OsPAs [Pmn2_1] by DFT (PBE) → cell parameter a 2.996 Å, b-axis lattice constant 5.310 Å, lattice parameter c 6.089 Å, density ρ 10.15 g/cm^3, average nearest-neighbor distance 2.362 Å
AgInI2, 2D slab by HSE06@PBE → calculated energy gap 2.8 eV
GaAlN2 [P3m1] by DFT (PBE) → orientationally averaged effective hole mass (harmonic average) 0.660 m_0
Ba3SnTi2O9 [Amm2] by MACE-MPA-0+D3(BJ) (machine-learned potential) → atomic volume 14 Å³/atom
MgNiCr3O8 [P2_1] by DFT (r2SCAN) → net magnetization 0.3 Bohr magnetons per atom
C54 titanium disilicide, uniaxially strained by +1.5% along [010] by DFT (PBEsol) → density of electronic states g(E) within roughly 0.2 eV on either side of the Fermi level 0.367 states/eV per atom, strain-induced change in total energy 2.999 meV/atom, longitudinal stress in uniaxial tension (+) or compression (−) 4.780 GPa
CaY6Ag [P-6m2] by DFT (PBE) → atomic volume 31 Å³/atom
WAsBr, sheet, +0.5% biaxial strain in its plane by DFT (PBEsol) (remark: doubtful) → valence band maximum below the vacuum level 6.0 eV
sodium nickelate [Cmcm], magnetic moments reversed on every other (010) plane by DFT-LDA (remark: doubtful: it includes the strain energy of another functional's geometry) → E − E(FM start) 30.55 meV per Ni atom
TiSi3C3Sn [P3m1] by DFT (PBE) → density of electronic states g(E) within roughly 0.2 eV on either side of the Fermi level 0.309 states/eV per atom, spin polarisation near the Fermi level 21.42 %, highest spin moment of any atom 0.085 μ_B
Hf2Zr2C3N [R-3m] by DFT (r2SCAN) → atomic volume 13 Å³/atom
Li2AuAlN2 [Pmn2_1] by DFT (PBE) → atomic volume 12 Å³/atom
Co3NiAl4 [R3] by r2SCAN+rVV10 → density of electronic states g(E) within roughly 0.2 eV on either side of the Fermi level 0.708 states/eV per atom
MoSbF [P-6m2] by DFT-LDA (remark: doubtful: it includes the strain energy of another functional's geometry) → E_f -0.5 eV atom⁻¹
ScHf3Al12 [P4mm] by MACE-MPA-0 (machine-learned potential) → E_f -0.4 eV atom⁻¹
Rb2NiTe2 [Immm], +2% uniaxial strain along [010] by PBE0 → calculated lowest direct bandgap 2.958 eV